Simulation summary

Crystal & Space group & Method & Remark & Mixing enthalpy with respect to P63/mcm Zr5CdPb3 and P63/mcm Zr5ZnPb3 [meV atom⁻¹] \\
\hline
trigonal Zr10ZnCdPb6 & P-31m & HSE12s & doubtful: it includes the strain energy of another functional's geometry & 3.575 \\